DFT results

Within r²SCAN+rVV10, cubic NiBiSe [P213] is found to have a density of states within about 0.4 eV of the Fermi energy of 0.471 states/eV per atom. The V_{Sn}^{0} defect (site 1 of 6) in monoclinic Sn6Ge9Si [Cm] (32-atom simulation cell) was studied in DFT-HSE06, where its density of states within about 0.4 eV of the Fermi energy equals 0.163 states/eV per atom. Within DFT-HSE06, the V_{O}^{0} defect (6-fold site) in cubic Ca6MoO8 [Fm-3m] (30-atom simulation cell) is found to have a density of states within about 0.4 eV of the Fermi energy of 0.087 states/eV per atom, a spin polarization around the Fermi energy of 72.99 %, a M_tot per cell of 4 μB and a largest local magnetic moment (spin contribution) of 1.309 μB. Within MN15-L, a neutral P vacancy (next to 6 Ti) in ZrTi3Sb2P2 [P3m1] (32-atom cell) is found to have a density of states within about 0.4 eV of the Fermi energy of 0.503 states/eV per atom.